First-principles data

Crystal	System	Functional	Remark	Energy relative to AbC AccA stacking [meV per unit cell]	Distance from the top atomic plane of the lower layer to the bottom atomic plane of the upper layer [Å]
bilayer of GaSe-type GaInSe2 (Se-In-Ga-Se from the bottom) on ZrSe2 in AbC CbbC stacking	sites labeled bottom to top, uppercase for anions and lowercase for cations, strained to the same lattice parameter	rev-vdW-DF2	not checked against measurements; sensitive to the choice of valence shells	76.59	3.628
bilayer of GaSe-type Ga2SSe (Se-Ga-Ga-S from the bottom) on HfS2 in AbC BaaB stacking	sites labeled bottom to top, uppercase for anions and lowercase for cations, strained to the same lattice parameter	optB86b-vdW	not checked against measurements; sensitive to the choice of valence shells	14.55	3.182